Calculated properties

DFT-r2SCAN predicts that a randomly mixed alloy of Ge₀.₉₂₉Zr₀.₀₇₁O₂ (P4₂/mnm) has an E_f of -1.92 eV atom⁻¹.
r2SCAN+rVV10 predicts that a random alloy of Pb0.891Mg0.109S (Fm-3m) has an E_f of -0.76 eV atom⁻¹.
r2SCAN+U gives a randomly mixed alloy of LuV₀.₂₅Rh₀.₇₅O₃ (Pnma) an E_f of -2.69 eV atom⁻¹.
r2SCAN+rVV10 predicts that Ba₁₂RhPd₅ (C2/m) has an E_f of -0.38 eV atom⁻¹.
r2SCAN+rVV10 predicts that a randomly mixed alloy of CdTe₀.₈₈₆S₀.₁₁₄ (F-43m) has an E_f of -0.54 eV atom⁻¹.
r2SCAN+rVV10 gives a randomly mixed alloy of Sn₀.₆₃₆Si₀.₃₆₄Se₂ (P-3m1) an E_f of -0.40 eV atom⁻¹.
r2SCAN+rVV10 gives Rb₂AgAlAs₂ (Ibam) an E_f of -0.55 eV atom⁻¹.
DFT-r2SCAN predicts that Bi₄F₁₅ (R-3c) has an E_f of -2.29 eV atom⁻¹.
r2SCAN+U predicts that clinopyroxene CaFeGe₂O₆ has an E_f of -2.21 eV atom⁻¹.
DFT-r2SCAN gives a randomly mixed alloy of Cu₂Hg₀.₇₅Fe₀.₂₅GeS₄ (I-42m) an E_f of -0.40 eV atom⁻¹.
DFT-r2SCAN gives a random alloy of Zn0.5Mg1.5PN3 (Cmc21) an E_f of -0.98 eV atom⁻¹.
DFT-r2SCAN predicts that BaSrTi₂O₆ (BST 50/50) (P4/mmm) has an E_f of -3.43 eV atom⁻¹.
DFT-r2SCAN gives La₅B₂N₆ (C2/m) an E_f of -1.54 eV atom⁻¹.
DFT-r2SCAN gives a randomly mixed alloy of GdAl₀.₃₇₅Sc₀.₆₂₅O₃ (Pnma) an E_f of -3.69 eV atom⁻¹.
r2SCAN+rVV10 gives BaSrZnAl (R3m) an E_f of -0.20 eV atom⁻¹.
DFT-r2SCAN gives a randomly mixed alloy of Ba₀.₂₅Sr₁.₇₅SiO₄ (Pnma) (remark: The cell didn't keep the structure that is given, since the atoms of one kind of site moved 0.35 Å together, so its values are those of a distorted form) an E_f of -3.29 eV atom⁻¹.